DFT results

Formula & Space group & Case & Functional & Remark & Result \\
\hline
TiRu$_{3}$RhAl$_{3}$ & P4mm, no. 99 & (110) facet, 8.5 Å thick & PBEsol & - & calculated band gap 0.00 eV \\
YHfCu4 & P4/mmm & (110) surface, 9.4 Å film & HSE12s & doubtful: it includes the strain energy of another functional's geometry & surface energy 1.26 J/m2 \\
VNiGa & P$\bar{6}$m2, no. 187 & - & HSE06 & - & density of states within about 0.4 eV of the Fermi level 0.541 states/eV per atom \\
NbPt8 & I4/mmm & - & SevenNet-l3i5 (machine-learned potential) & - & elastic constant C44 65.11 GPa; Poisson's ratio (Hill average) 0.395; longitudinal speed of sound in a polycrystal 4.008 km/s; transverse speed of sound in a polycrystal 1.669 km/s; elastic Debye temperature 223.4 K \\
TiRuSi & Pnma, no. 62 & (100) facet, 12.1 Å thick & PET-MAD-S 1.6 (machine-learned potential) & - & surface energy 2.68 J/m2 \\
TiP-type MoC & - & titanium-on-molybdenum substitution (TiMo) (site 1 of 2), substituted fraction x = 1/16 & SevenNet-l3i5 (machine-learned potential) & - & substitution energy -0.57 eV \\
Ca$_{3}$VN$_{3}$ & Cmcm, no. 63 & (001) facet, 5.0 Å thick & PBEsol+DMFT & - & largest lasting moment of a d shell in the paramagnet 0.057 μB; largest instantaneous moment of a d shell 1.596 μB \\
Hf$_{3}$Zn$_{2}$In & P4/mmm, no. 123 & (110) facet, 8.5 Å thick & HSEsol & doubtful: it includes the strain energy of another functional's geometry & surface energy 1.78 J/m2 \\
delafossite LaCuO2 & R-3m & Be substituting for Cu, 6.25% Be & HSE06 & - & calculated widest gap near the Fermi level 3.745 eV; calculated gap between filled and empty levels 0.000 eV \\
Mn$_{4}$Co$_{3}$Ni & Fmm2, no. 42 & - & HSE06 & - & volume 9.9 Å³/atom \\
K$_{4}$ThO$_{4}$ & C2/m, no. 12 & neutral vacant potassium site (VK) (5-fold site), 27 atoms/cell & DD-RSH-CAM & - & calculated widest gap near the Fermi level 2.289 eV; calculated gap between filled and empty levels 1.023 eV; net spin moment of the cell 1 μB; largest spin moment on one atom 0.319 μB \\
Nb$_{2}$Pd & P4/nmm, no. 129 & tantalum-on-niobium substitution (TaNb) (next to 13 Nb and 1 Pd), substituted fraction x = 1/16 & HISS & - & density of states within about 0.4 eV of the Fermi level 0.612 states/eV per atom \\
Hf3Ti3GeSi2 & P-62m & (10-10) surface, 12.1 Å film & PBEsol & - & work function 3.94 eV \\
hcp Cd & P63/mmc & neutral H interstitial, 36-atom cell & PBEsol & doubtful: it relaxed to a cell whose proportions differ from the given one's by over 8% & density of states within about 0.4 eV of the Fermi level 0.352 states/eV per atom \\
gamma-Ag2WO4 & Fd-3m & - & r2SCAN & - & volume 14.6 Å³/atom \\
Ti$_{3}$Ta$_{4}$SiC$_{4}$ & P3m1, no. 156 & neutral silicon-on-carbon antisite (SiC) (site 2 of 4), 48-atom cell, chemical potentials of the pure elements & r2SCAN & - & formation energy 4.19 eV \\